Calculated properties

GaAs (space group R-3m) was studied in DFT (PBEsol), where its density equals 5.217 g/cm³, its mean distance to the nearest neighbour equals 2.456 Å, its lattice constant a equals 4.005 Å, its lattice constant c equals 19.89 Å and its mean distance from the As site to its 4 nearest neighbours equals 2.463 Å. Experimentally, GaAs (cubic, F-43m) has a density of 5.32 g/cm³ (298 K).

GaAlN2 (space group P3m1) (+1.5% biaxial strain in the (0001) plane) was studied in HSE06@PBE, where its calculated band gap equals 4.02 eV.

BaAl2HfO6 (space group R32) was studied in DFT (PBE), where its calculated smallest direct gap equals 3.299 eV.

Within MACE-MPA-0 (machine-learned potential), h-tungsten(VI) oxide (space group P6/mmm, No. 191) (+0.5% uniaxial strain along [11-20]) is found to have an energy relative to the unstrained cell of 0.369 meV/atom and a uniaxial stress, positive in tension of 1.518 GPa.

Within PET-OMat-S (machine-learned potential), ZrTi5N6 (space group C2/m, No. 12) (+2.4% uniaxial strain along [100]) is found to have an energy relative to the unstrained cell of 5.940 meV/atom and a uniaxial stress, positive in tension of 7.902 GPa.

Within DFT (PBEsol), Mn3Se2 (space group P4mm) is found to have a volume of 15.1 Å³ per atom.

Y5InN6 (space group P2/m, No. 10) was studied in DFT (PBEsol), where its hole mass (harmonic mean over directions) equals 0.391 m_e.

Within DFT (PBEsol), In2GaAlO6 (space group Cm) (-1% biaxial strain in the (001) plane) is found to have a lattice constant a of 12.15 Å, a lattice constant b of 3.168 Å, a lattice constant c of 5.980 Å, a density of 6.132 g/cm³, a mean distance to the nearest neighbour of 1.912 Å and a shortest distance from In to its first shell of neighbours of 2.017 Å.

fluorite-type cobalt disilicide (+1.5% biaxial strain in the (001) plane, other dimensions held) was studied in DFT (PBEsol) (remark: doubtful), where its mean in-plane stress, positive in tension equals 5.991 GPa.

Within r2SCAN meta-GGA, K2NiF4-type Rb2MgF4 is found to have a calculated smallest direct gap of 7.463 eV.

Within DFT (PBE), RuFe2Pt (space group P4/mmm, No. 123) (on the lattice of RuFe2Ni) is found to have a net moment of 1.41 μB per atom.

Within DFT (PBE), ordered Cd0.5Zn0.5O (space group Cm, No. 8) (+1% uniaxial strain along [010]) is found to have a longest distance from O to its first shell of neighbours of 2.226 Å and a mean transverse strain of -0.366 %.

PtNiGeSi (space group P21/m, No. 11) was studied in PET-OMat-S (machine-learned potential), where its bulk modulus equals 142 GPa.

PtRuNi2Si4 (space group Pm, No. 6) (+1.6% biaxial strain in the (001) plane) was studied in DFT (PBE), where its lattice constant a equals 5.540 Å, its lattice constant b equals 3.241 Å, its lattice constant c equals 6.094 Å, its density equals 7.982 g/cm³, its mean distance to the nearest neighbour equals 2.369 Å and its shortest distance from Ni to its first shell of neighbours equals 2.320 Å.

ordered Sn0.75Ge0.25O2 (space group Pmmm, No. 47) (+2.25% shear strain between [001] and [010]) was studied in revPBE+D3, where its energy relative to the unstrained cell equals -0.372 meV/atom and its shear stress equals 0.074 GPa.

Within r2SCAN meta-GGA, ordered Sc0.5Al0.5N (space group P4/mmm, No. 123) (+1.6% biaxial strain in the (110) plane) is found to have a mean electron mass of 0.28 electron masses.